Calculated properties

optPBE-vdW gives Ag8 Ca3 Sr1 (C2) (remark: doubtful: it includes the strain energy of another functional's geometry) a formation energy referenced to the Imma phases of CaAg2 and SrAg2 of 4.737 meV/atom.

r2SCAN+rVV10 gives the Au_Cd defect in Cd1 Hg1 Te2 (I-42d) (on 1 of 8 sublattice sites) a substitutional energy of 1.5 eV.

PET-OMAD-S (machine-learned potential) gives the (10-10) Ir1 Pd1 Rh1 surface (P-3m1) (4.7 Å thick film) a specific surface energy of 2.3 J/m2.

GAM predicts that At3 La1 (Cmcm) has a harmonic mean of the directional hole effective masses of 0.404 m_e.

PBEsol gives the Cu_Mg defect in åkermanite (Ca2MgSi2O7) (on 1 of 4 sublattice sites) a substitutional energy of 5.0 eV.

PBEsol predicts that Mo3 Nb2 Ta1 (Cmmm) has a volume of 16 Å³ per atom.

PBEsol predicts that the (0 1 0) Mo1 Pt5 surface (Cmmm) (5.9 Å thick film) has a theoretical bandgap of 0.0 eV.

PBEsol gives AuSnSb2 (I-42d) a volume of 32 Å³ per atom.

Experimentally, Al2 O3 (phase not stated) has an electron affinity of 1.92 eV. HSE06 predicts that the (0 0 1) Al2 O3 surface (P21/c) (5.0 Å thick film) has an EA of 2.5 eV.

PBEsol gives a neutral Rh vacancy in a sheet of RhTeCl (36-atom cell) an EA of 5.1 eV.

PBEsol predicts that Fe1 K1 O4 Rb1 Tl1 (I-4) (remark: not the ground state) has a ΔE_f of -1.2 eV per atom.

r2SCAN predicts that the (0001) As1 Cu1 Zn1 surface (P-3m1) (7.2 Å thick film) has a DOS within ~0.2 eV of E_F of 0.413 states/eV per atom.